When BiSbSe4 (space group Cmmm) is calculated with MACE-MPA-0 (machine-learned potential), the volume is 31 Å³/atom.
We ran PET-MAD-S 1.6 (machine-learned potential) on the Ag-Cu-Sn compound Ag4Cu3Sn3 (space group Amm2) (at a pressure of 10 GPa) and found that its volume is 16 Å³/atom.
When PdNiSi2 (space group P21/m) (+2% biaxial strain in the (001) plane) is calculated with DFT (PBE), the volume is 14 Å³/atom.
We ran PET-MAD-S 1.6 (machine-learned potential) on MoTaAs3 (molybdenum tantalum arsenide) (space group C2/m) and found that its volume is 19 Å³/atom.
When Mg2Sn3O5 (magnesium tin oxide) (space group R3m) is calculated with DFT (PBEsol), the volume is 15 Å³/atom.
We ran DFT (PBEsol) on MnFeTe2 (manganese iron telluride) (space group P-3m1) and found that its volume is 19 Å³/atom.
When RuCoSi2 (ruthenium cobalt silicide) (space group P21) (biaxially strained by -3% in the (001) plane) is calculated with DFT (PBEsol), the volume is 12 Å³/atom.
When Cu2SiP2 (space group Pmmm) (at 10 GPa) is calculated with DFT (PBE), the volume is 14 Å³/atom.
When HgGeSe2 (space group Pmn21) (+1.2% biaxial strain in the (001) plane) is calculated with DFT (PBEsol), the volume is 24 Å³/atom.
We ran r²SCAN+D3(BJ) on ordered InTe0.5Se0.5 (space group P-6m2) (biaxially strained by +1.5% in the (0001) plane) and found that its volume is 33 Å³/atom.
When the Ir-Cu compound IrCu (space group R-3m) is calculated with revPBE, the volume is 14 Å³/atom.
When LaCoNi2B (lanthanum cobalt nickel boride) (space group Imma) is calculated with DFT (PBE), the volume is 14 Å³/atom.
When SnTiSi2O8 (space group Pm) is calculated with DFT (PBEsol), the volume is 10 Å³/atom.
When ordered Ge0.25Si0.75O2 (space group C2/m) (biaxially strained by +0.5% in the (100) plane) is calculated with rigid-ion Morse (force field), the volume is 9 Å³/atom.
We ran PET-OMAD-S+D3(BJ) (machine-learned potential) on Bi2Cd3S2Cl8 (space group C2/m) and found that its volume is 25 Å³/atom.
We ran DFT (LDA) on the Ti-Ni-Al compound TiNiAl (space group Amm2) and found that its volume is 13 Å³/atom.